Computed values

PbSeS in Ima2 by TPSS => E_f -0.35 eV per atom
YPdZn4 in R3m by r2SCAN meta-GGA => E_f -0.41 eV per atom
LiSbTe2 in P4mm by PET-OMat-S+D3(BJ) (machine-learned potential) => E_f -0.43 eV per atom
BaAuSn3 in I4mm by PET-MAD-S 1.6 (machine-learned potential) => E_f -0.55 eV per atom
As4SO3 in P1 by r²SCAN+D3(BJ) => E_f -0.53 eV per atom
Cs4Ag2CuAuTe4 in Imm2 by r2SCAN meta-GGA => E_f -0.75 eV per atom
Nb3CN2 in Amm2 by LAK (remark: doubtful: it includes the strain energy of another functional's geometry) => E_f -0.83 eV per atom
Al5AgSe8 in F-43m by SCAN+rVV10 => E_f -0.85 eV per atom
Mg4CdZnO6 in P-3m1 by AM05 => E_f -2.22 eV per atom
Ge4SnTe5 in R-3m by PET-MAD-S 1.6 (machine-learned potential) => E_f -0.06 eV per atom
BaGe2Si2 in P-3m1 by DFT-LDA => E_f -0.21 eV per atom
RhAl3 in P63/mmc by MS-B86bl (remark: doubtful: it includes the strain energy of another functional's geometry) => E_f -0.67 eV per atom
SnSeS in P2/m by r²SCAN+D3(BJ) => E_f -0.51 eV per atom
Cd3In3P3SeS2 in Cm by DFT-LDA (remark: doubtful: it includes the strain energy of another functional's geometry) => E_f -0.40 eV per atom
Ca4PBiBr2 in P2/m by HSE06 hybrid DFT => E_f -1.54 eV per atom
TiAlNb2O8 in C222 by DFT (PBEsol) (remark: doubtful: it relaxed to a cell whose proportions differ from the given one's by over 8%) => E_f -2.84 eV per atom